Calculations on the initial uptake of bis(ethylcyclopentadienyl)ruthenium after the inhibitor pyridine (100 Pa; a layer with a one-molecule gap in each cell wherever it stays) on bare Cu(111) vs. methylated amorphous SiO₂ standing in for SiOCH, σ(Si-CH₃) = 2.8 nm⁻², σ(OH) = 1.4 nm⁻² (precursor pressure of 10 Pa) with transition-state theory on r2SCAN+rVV10 (no better than guessing on published processes) (remark: this method missed its lab check on sticking probabilities; first steps on ideal surfaces, not a film's selectivity; one patch of a glass that a learned potential made; the limits are for a further step that takes 1 s or no time; the slab may have a lower form; this approach missed its lab check on selectivity; uptake on Cu(111) is rough; uptake on SiOCH may be too high) yield a lower bound on the uptake rate on Cu(111) relative to that on SiOCH at 150 °C, as log10 of 2.1 and an upper bound for the uptake rate on Cu(111) relative to that on SiOCH, as log10, at 150 °C of 6.1.